Computed values

[r2SCAN+U] La₂CoScO₆ (Fm-3m): formation energy per atom = -3.2 eV atom⁻¹
[HSE06] YAg₂SbS₄ (P2/m): computed VBM–CBM gap = 0.8 eV
[r2SCAN] K2CeTeO6 (Fm-3m): mean Bader atomic volume of potassium = 17.2 Å³, mean Bader atomic volume of cerium = 15.4 Å³, mean Bader atomic volume of tellurium = 8.5 Å³, mean Bader atomic volume of oxygen = 14.3 Å³
[r2SCAN] AgScSe₂ (Cm): average net Bader charge per Ag atom = 0.34 e, average net Bader charge per Sc atom = 1.81 e, average net Bader charge per Se atom = -1.07 e